First-principles data

Calculations on a surface W atom (bonded to 10 W, and to 2 C and Hf of the adsorbate; 0.1 Å above the adsorbate-free surface's top heavy atom) beside reacted HfCp2Me2 (split into C10H10Hf (on W) and 2 × CH3 (on W)) on bare W(110) (coverage 0.88 per nm²) with r2SCAN ΔSCF on r2SCAN+rVV10 geometries (remark: its lab check passed, but had no case like this; other products may be lower) yield a core-level W 4f7/2 binding energy (from the Fermi level, calibrated to one measured line) of 31.30 eV, a core-level W 4f7/2 binding-energy shift (relative to the substrate's own line) of -0.09 eV, an initial-state part of the W 4f7/2 shift (relative to the substrate's own line) of 0.01 eV and a final-state (screening) part of the W 4f7/2 shift (relative to the substrate's own line) of -0.10 eV.